DFT results

formula & space group & functional & minimum first-shell coordination distance d$_{min}$ of Pd [Å] & longest Pd bond length in the first coordination shell [Å] \\
\hline
monoclinic PdNi$_3$GeSi$_3$ & Pm & DFT (PBE) & 2.375 & 2.799 \\
PdNiGe2 & P21/m & DFT (PBE) & 2.522 & 2.962 \\
PdSeS & P21/c & DFT (PBEsol) & 2.335 & 2.428 \\
monoclinic PtPdNi$_2$Si$_4$ & Pm & DFT (PBE) & 2.357 & 2.822 \\
PdPtNi2O4 & C2/m & DFT (LDA) & 1.968 & 1.968 \\
monoclinic CoPd$_2$Au$_2$Cu & Pm & DFT (PBE) & 2.571 & 2.906 \\
monoclinic CoPdSi$_2$ & P2$_1$/m & DFT (PBE) & 2.456 & 2.889 \\
monoclinic Pt$_3$Pd$_5$Ge$_8$ & Pm & DFT (PBE) & 2.510 & 3.027 \\